{"formula": "cuprite cuprous oxide", "xc": "Boltzmann equation in r2SCAN", "wave-like tunneling fraction of the lattice thermal conductivity at 300 K from the Boltzmann transport equation with r2SCAN [%]": 5.74, "max/min LTC anisotropy at 300 K (DFT-r2SCAN + BTE)": 1.00, "smallest principal value of the lattice thermal conductivity tensor at 300 K from the Boltzmann transport equation with r²SCAN [W/(m K)]": 3.86, "⟨Γ/ω⟩ (phonon BTE, r2SCAN, 300 K) [%]": 3.46, "BTE-calculated mean phonon thermal conductivity κ_ph at 300 K using the r²SCAN functional [W/(m K)]": 3.86, "measured": "thermal conductivity = 0.0558 W/(cm K) (299.6 K, 99.96% pure, large single crystal)"}
{"formula": "Na2SiTe4Zn (110) surface", "sg": "I-42m", "xc": "r2SCAN+rVV10", "IP [eV]": 3.99}
{"formula": "GaPrTe2", "sg": "P2_1/m", "xc": "DD-RSH-CAM", "remark": "4f levels left out", "calculated energy gap [eV]": 1.20}
{"formula": "AuSbF6", "sg": "P-1", "xc": "r2SCAN", "net magnetization [μB per atom]": 0.00}
{"formula": "BaTa2O6 (barium metatantalate)", "sg": "Cmcm", "case": "temperature: 300", "xc": "HSE06", "maximum directional lattice thermal conductivity κ_lat at T = 300 K (BTE with HSE06 force constants) [W/(m K)]": 5.05, "isotropic average of κ_l at 300 K in the absence of isotopic disorder (HSE06 Boltzmann transport calculation) [W/(m K)]": 2.65, "HSE06-BTE ratio of four-phonon to total scattering for heat-conducting modes at T = 300 K [%]": 12.5, "phonon mean free path at 50% cumulative lattice thermal conductivity at 300 K (BTE, HSE06) [nm]": 5.0, "aa component of the lattice thermal conductivity tensor at 300 K (phonon Boltzmann equation, DFT-HSE06) [W/(m K)]": 5.05, "lattice contribution to the thermal conductivity along b at 300 K (Boltzmann transport, HSE06 hybrid functional) [W/(m K)]": 1.49}
{"formula": "LiAlSe2", "sg": "I-42d", "xc": "r2SCAN", "calculated density [g/cm³]": 3.43, "E_compound − E_competing phases [meV atom⁻¹]": -101, "energy of cohesion [eV per atom]": 3.82}
{"formula": "CNb3Si", "sg": "Cmcm", "case": "compare: mixture", "xc": "PBEsol", "volume calculated with the PBEsol functional [A^3/atom]": 14.13, "E_f (PBEsol) [eV per atom]": -0.710}
{"formula": "NaCl-type dysprosium phosphide", "xc": "r2SCAN+rVV10", "bulk modulus K [GPa]": 95}
{"formula": "SbSe7Sn4", "sg": "Cm", "xc": "PBEsol", "atomic volume [A^3/atom]": 26.2}
{"formula": "Li4Ni3O16Ti5", "sg": "P2_1", "xc": "r2SCAN+U", "G [GPa]": 69, "Young's modulus (Y) [GPa]": 175}
{"formula": "OsPS", "sg": "P2_1/c", "xc": "r2SCAN", "electron-phonon coupling strength calculated with r2SCAN at a hole concentration of 0.05 per atom": 0.428, "logarithmic average phonon frequency ω_log at 0.05 holes per atom in r2SCAN [meV]": 26.2, "anisotropic T_c at a doping of 0.05 holes per atom (r2SCAN) [K]": 1.9, "superconducting T_c at 0.05 holes/atom (r2SCAN) [K]": 1.6}
{"formula": "Cu2GeS3 (copper germanium sulfide)", "sg": "Imm2", "xc": "r2SCAN", "atomic volume [A^3/atom]": 18.3}